compound; symmetry; theory; formation energy from the elements [eV atom⁻¹]
ZnRhCo₂C; P4/mmm, no. 123; DFT-PBEsol; -0.1
SrCuAsF; P4/nmm; DFT-r2SCAN; -2.0